Computed values

Task: estimate the r²SCAN result for F on O's site next to a vacancy of O in monoclinic HfO2 [P21/c] (in its lowest form at each charge) (remark: the pair may not be bound; not checked against measurements).
Answer: ΔV_rel (q = +2, EF = EV) -1.9 Å^3 and relaxation volume in charge state +2 with the Fermi level at the conduction band minimum -0.1 Å^3

Q: What does r2SCAN-D4//PBE0-D3(BJ) give for the gas-phase reaction VOCl3 + HF → VOFCl2 + HCl (remark: not checked against measurements; the barrier from the reactants' complex may be much higher)?
A: The one-step activation enthalpy at 298 K relative to the separated reactants is 29.8 kJ mol⁻¹.